Relaxed structures from a DFT study of an ordered monolayer of the aminosilane C10H17NSi (O-H* + R-SiMe2(NMe2) → O-SiMe2R* + HNMe2, R = phenyl) on hydroxylated monoclinic ZrO2(-111), with 4.5 bridging OH per nm²; 2.25 molecules per nm², 1 per cell

They can include metastable forms, forms that only their symmetry keeps from distorting, and reference structures, such as a clean host or a free molecule. Many lattices were held, and may come from another functional. Learned potentials proposed many of the starting structures, and made any amorphous part.

A slab (8 C, 14 H, 26 O, 1 Si and 12 Zr atoms), relaxed in rev-vdW-DF2 with the first 15 atoms held:
61
Lattice="6.3199 3.705 0 -5.6504 3.705 0 0 0 36" pbc="T T F"
H 0.136 2.003 1
H 1.789 6.415 1.13
O -0.314 2.756 1.398
O -4.024 3.33 1.663
O 5.015 4.129 2.314
Zr -2.287 2.354 2.646
O -1.501 4.382 2.629
O 2.496 4.404 2.56
Zr 3.741 2.632 3.045
Zr 0.575 3.813 3.099
O 1.75 2.014 3.175
Zr 0.501 0.401 3.403
O 0.239 5.845 3.742
O -0.659 2.231 4.025
O -3.4 3.07 4.239
O 3.795 3.019 4.995
O 1.036 3.897 5.322
O 0.238 0.316 5.556
Zr -0.091 5.735 5.852
O -1.41 4.166 6.015
Zr -0.28 2.341 6.187
Zr -3.359 3.555 6.279
O -2.224 1.724 6.449
Zr 2.771 3.858 6.603
O 1.772 1.873 6.909
O 1.646 5.695 7.126
O 4.529 2.866 7.455
O -0.218 2.868 8.23
O -2.963 3.659 8.429
O 2.456 3.756 8.718
Zr 1.529 1.781 9.074
O 0.254 0.179 9.221
Zr 4.592 3.267 9.401
Zr 2.098 5.785 9.359
Zr -1.347 3.543 9.815
O -2.129 1.525 9.87
O 0.179 5.214 9.893
O -2.327 5.461 10.165
O 0.44 2.569 10.797
O -3.419 3.12 11.076
H -3.921 3.81 11.558
H 2.431 4.723 12.208
Si 0.721 2.897 12.407
H 3.189 3.108 12.38
H -0.711 4.951 12.531
C 2.354 3.745 12.714
H -1.689 3.465 12.778
H -1.459 0.999 13.027
C -0.718 3.948 12.987
C 0.649 1.321 13.435
C -0.581 0.652 13.583
H 2.473 3.937 13.795
H -0.652 4.073 14.08
H -2.941 5.061 14.096
C -3.907 4.557 14.18
C -0.042 6.98 14.453
H 4.638 2.789 14.574
C -4.021 3.451 15.027
C 1.066 6.518 15.17
H -3.149 3.092 15.581
H 0.965 5.664 15.845

A slab (8 C, 14 H, 26 O, 1 Si and 12 Zr atoms), relaxed in rev-vdW-DF2 with the first 15 atoms held:
61
Lattice="6.3199 3.705 0 -5.6504 3.705 0 0 0 36" pbc="T T F"
H 0.136 2.003 1
H 1.789 6.415 1.13
O -0.314 2.756 1.398
O -4.024 3.33 1.663
O 5.015 4.129 2.314
Zr -2.287 2.354 2.646
O -1.501 4.382 2.629
O 2.496 4.404 2.56
Zr 3.741 2.632 3.045
Zr 0.575 3.813 3.099
O 1.75 2.014 3.175
Zr 0.501 0.401 3.403
O 0.239 5.845 3.742
O -0.659 2.231 4.025
O -3.4 3.07 4.239
O 3.803 3.046 4.987
O 1.035 3.896 5.317
O 0.242 0.324 5.552
Zr -0.099 5.74 5.851
O -1.412 4.163 5.976
Zr -0.273 2.335 6.192
Zr -3.355 3.578 6.273
O -2.21 1.731 6.507
Zr 2.762 3.852 6.596
O 1.78 1.892 6.922
O 1.653 5.702 7.101
O 4.48 2.823 7.446
O -0.163 2.998 8.215
O -2.923 3.698 8.415
O 2.478 3.812 8.734
O 0.188 0.272 8.886
Zr 1.568 1.766 9.135
Zr 2.078 5.853 9.283
Zr 4.597 3.392 9.363
Zr -1.281 3.629 9.744
O 0.228 5.35 9.932
O -2.166 1.652 9.98
O -2.233 5.538 10.118
O 0.435 2.609 10.785
O -3.743 3.557 10.842
H -4.198 3.738 11.687
H 2.309 4.774 12.2
Si 0.648 2.929 12.401
H 3.105 3.185 12.375
H -0.814 4.966 12.468
H -1.788 3.472 12.657
C 2.264 3.806 12.726
C -0.83 3.96 12.919
H -1.533 1.022 13.015
C 0.569 1.357 13.439
C -0.658 0.68 13.577
H 2.397 4.01 13.802
H -0.826 4.078 14.016
H -3.023 5.098 14.103
C -3.987 4.59 14.184
C 5.534 3.293 14.436
H 4.567 2.798 14.545
C -4.1 3.477 15.022
C 0.99 6.536 15.154
H -3.228 3.118 15.575
H 0.892 5.676 15.821

A slab (8 C, 14 H, 26 O, 1 Si and 12 Zr atoms), relaxed in rev-vdW-DF2 with the first 15 atoms held:
61
Lattice="6.3199 3.705 0 -5.6504 3.705 0 0 0 36" pbc="T T F"
H 0.136 2.003 1
H 1.789 6.415 1.13
O -0.314 2.756 1.398
O -4.024 3.33 1.663
O 5.015 4.129 2.314
Zr -2.287 2.354 2.646
O -1.501 4.382 2.629
O 2.496 4.404 2.56
Zr 3.741 2.632 3.045
Zr 0.575 3.813 3.099
O 1.75 2.014 3.175
Zr 0.501 0.401 3.403
O 0.239 5.845 3.742
O -0.659 2.231 4.025
O -3.4 3.07 4.239
O 3.804 3.052 4.988
O 1.035 3.897 5.314
O 0.242 0.322 5.552
Zr -0.1 5.74 5.856
O -1.415 4.165 5.976
Zr -0.27 2.335 6.176
Zr -3.356 3.572 6.276
O -2.206 1.734 6.507
Zr 2.763 3.858 6.598
O 1.787 1.891 6.913
O 1.653 5.701 7.101
O 4.477 2.828 7.454
O -0.14 3.011 8.185
O -2.939 3.692 8.434
O 2.484 3.813 8.742
O 0.181 0.276 8.906
Zr 1.568 1.776 9.113
Zr 2.083 5.861 9.31
Zr 4.585 3.376 9.379
Zr -1.235 3.637 9.719
O 0.197 5.319 9.867
O -2.167 1.662 9.996
O -2.262 5.504 10.131
O 0.417 2.613 10.767
O -3.962 3.469 10.961
H 0.279 1.95 11.474
H 1.706 4.581 12.402
H 3.483 4.549 12.547
Si -3.678 3.19 12.563
H -1.159 3.45 12.595
H -2.008 5.022 12.689
C 2.57 5.047 12.91
C -2.031 3.973 13.029
C -4.971 4.012 13.673
H 0.049 5.979 13.739
H 1.727 2.201 13.88
H 2.481 4.847 13.99
H -1.88 3.955 14.121
C 0.233 6.986 14.127
C 0.874 1.597 14.206
C 5.014 3.803 15.086
C 0.007 2.123 15.168
H 4.159 3.211 15.426
C -1.08 1.371 15.615
H 0.186 3.123 15.573
H -1.755 1.778 16.373
